ordered W₀.₅Mo₀.₅SSe [P6̄m2], Nb_Mo, 1 of 4 replaced / MACE-MPA-0+D3(BJ) (machine-learned potential) / ΔE_sub -0.4 eV
Si5C3Ge2 [Cm], Bi substituting for Si (site 5 of 5), 1 in 15 / DFT-LDA (remark: doubtful: it includes the strain energy of another functional's geometry) / ΔE_sub 2.2 eV
Ge2PBr, C substituting for P in a sheet, under +2% of biaxial strain in its plane, 1 in 8 / MACE-MPA-0 (machine-learned potential) / ΔE_sub 1.7 eV
AlSc₃YN₅ [Cm], Mg_Sc (site 3 of 3), 1 of 9 replaced / DFT (PBEsol) / ΔE_sub 3.4 eV